Calculated properties

Q: What does DFT-PBEsol give for AuRhS2 (gold rhodium sulfide) (R-3m)?
A: The ΔE_f is -0.43 eV atom⁻¹.

Q: What does DFT-PBEsol give for MgZn5S4Te2 (P3m1)?
A: The G_VRH is 22.42 GPa, the modulus of elasticity (Hill average) is 59.90 GPa, the C11 is 98.01 GPa, the C12 is 42.83 GPa and the C13 is 36.23 GPa.

Q: What does PET-OMat-S+D3(BJ) (machine-learned potential) give for MgZnO2 (magnesium zinc oxide) (R3m) ([11-20] axis strained uniaxially by -3%)?
A: The ΔE vs. the undeformed cell is 4.377 meV per atom and the uniaxial stress σ (positive in tension) is -3.977 GPa.

Task: estimate the DFT-PBEsol result for Ge6Se2Te3S (C2).
Answer: ΔE_f -0.15 eV atom⁻¹

Task: estimate the DFT-PBEsol result for Hf2Au3Li (P4mm) (remark: without LO-TO splitting).
Answer: maximum zone-center phonon frequency (no LO-TO splitting) 438 1/cm

Q: What does DFT (LDA) give for Ba3Sr (P4/mmm) (remark: doubtful: the average over energy may be far from the value at the Fermi level itself, and can even change the other way)?
A: The density of states N(E) averaged over approximately E_F ± 0.2 eV is 1.188 states/eV per atom.

Q: What does DFT-HSE06 give for the Nb-Mn-Ru compound Nb2MnRu (Fm-3m)?
A: The computed bandgap energy is 0.00 eV.

Q: What does DFT-PBEsol give for the Ba-Sr-In compound BaSr2In (I4/mmm)?
A: The bulk modulus B is 16 GPa.

Q: What does SCAN+rVV10 give for In2AlP2Sb (P3m1)?
A: The ΔE_f is -0.25 eV atom⁻¹.

Task: estimate the DFT (LDA) result for NaMoCl6 (R-3) (+2% uniaxial strain along [0001]).
Answer: volume 22.4 Å3/atom

Q: What does r²SCAN+D3(BJ)-ATM+SOC give for Cd5Hg3S8 (cadmium mercury sulfide) (P3m1)?
A: The computed smallest valence-to-conduction band gap at the same k-point is 0.642 eV.

Task: estimate the DFT-PBEsol result for Ti6AuAs2 (titanium gold arsenide) (P-62m).
Answer: C33 200.3 GPa, C44 87.00 GPa, VRH Poisson's ratio 0.286, speed of sound (longitudinal, polycrystalline) 5.839 km s⁻¹, aggregate shear-wave velocity V_S 3.196 km s⁻¹ and θ_D from the mean sound velocity 419.8 K

Task: estimate the MVS result for Mo3WO12 (molybdenum tungsten oxide) (Pm) (remark: doubtful).
Answer: orientationally averaged effective hole mass (harmonic average) 1.498 mₑ

Q: What does DFT-r2SCAN give for CdAlSiN3 (P2_1) ((100) in-plane biaxial strain of -1.5%)?
A: The volume is 11.1 Å3/atom.

Q: What does DFT-PBEsol give for VMoC2 (vanadium molybdenum carbide) (R3m)?
A: The C13 is 221.3 GPa, the C33 is 669.3 GPa, the C44 is 220.4 GPa, the unscreened plasma energy averaged over polarisation directions is 4.454 eV, the ω_p (basal plane) is 4.088 eV and the c-axis Drude plasma frequency is 5.108 eV.

Task: estimate the r²SCAN+D3(BJ) result for Cd5OTe4 (I-4m2).
Answer: ΔE_f -0.57 eV atom⁻¹

Task: estimate the DFT-PBEsol result for Hf2TaNbC4 (Cmmm).
Answer: volume 11.5 Å3/atom

Q: What does DFT-HSE06 give for the La-Al-Ga compound La2AlGa (Amm2) (cell parameters taken from La2AlSi)?
A: The density of states N(E) averaged over approximately E_F ± 0.2 eV is 0.628 states/eV per atom and the avg. Fermi velocity v_F is 2.708 10⁵ m/s.

Task: estimate the DFT-r2SCAN result for ScAlPAs (R3m) (+1% biaxial strain in the (11-20) plane).
Answer: static k value 11.5

Q: What does DFT-r2SCAN give for BaSrLa4Cd2O10 (I422) (remark: doubtful)?
A: The electron effective mass m* is 1.00 mₑ.

Task: estimate the DFT-PBEsol result for alpha-Si3N4 (+4.5% biaxial (11-20) strain at constant perpendicular cell length) (remark: doubtful: the cell isn't fully relaxed).
Answer: static k value 8.8
In the lab, unstrained Si3N4 (α, P31c) shows a static permittivity of 7.68 (CVD, at 35 GHz, density 3.15 g/cm3).

Q: What does DFT-r2SCAN give for the Zn-Ag compound ZnAg3 (Pmmm)?
A: The density of states N(E) averaged over approximately E_F ± 0.2 eV is 0.265 states/eV per atom, the avg. Fermi velocity v_F is 11.41 10⁵ m/s, the unscreened plasma energy averaged over polarisation directions is 9.029 eV and the ρ × λ (directional average) is 8.553 10⁻¹⁶ Ω m².

Q: What does PET-OMAD-S (machine-learned potential) give for In3GaAl2N6 (indium gallium aluminum nitride) (P3m1)?
A: The lowest optical-branch frequency at the BZ center (negative for an imaginary mode) is 52.66 1/cm.

Q: What does DFT-r2SCAN give for ZnSiN2 (R3m)?
A: The electron effective mass m* is 0.25 mₑ.

Task: estimate the r²SCAN+D3(BJ) result for ZnSeF (C2).
Answer: average ε_∞ 3.933 and static refractive index n(0) averaged over directions 1.983

Task: estimate the DFT-r2SCAN result for Mo2Ge (molybdenum germanide) (P-31m).
Answer: volume 18.6 Å3/atom

Task: estimate the MS2 result for CoB (cobalt boride) (P6_3/mmc) (cell parameters taken from IrB).
Answer: spin polarization near E_F -11.23 %

Task: estimate the r²SCAN+D3(BJ) result for NbSnS2Se2 (P-3m1) (+2.4% biaxial strain in the (0001) plane, other dimensions held).
Answer: lowest optical-branch frequency at the BZ center (negative for an imaginary mode) 26.37 1/cm

Task: estimate the DFT-PBEsol result for the Sc-Pb compound ScPb (P2_1/m).
Answer: computed bandgap energy 0.00 eV

Task: estimate the DFT-PBEsol result for Pt2Si3Ge (Pm).
Answer: bulk modulus B 157 GPa

Q: What does PET-OMat-S (machine-learned potential) give for the Mg-Sc-Ag-Ni compound MgScAgNi (F-43m) (cell parameters taken from MgScPdNi)?
A: The lowest optical-branch frequency at the BZ center (negative for an imaginary mode) is 104.0 1/cm.

Task: estimate the PET-OMat-S (machine-learned potential) result for Li3VSe4 (lithium vanadium selenide) (P-43m).
Answer: lowest optical-branch frequency at the BZ center (negative for an imaginary mode) 43.09 1/cm, κ_l,avg (300 K) 0.954 W m⁻¹ K⁻¹ and κ_l,avg (300 K, no isotope scattering) 0.963 W m⁻¹ K⁻¹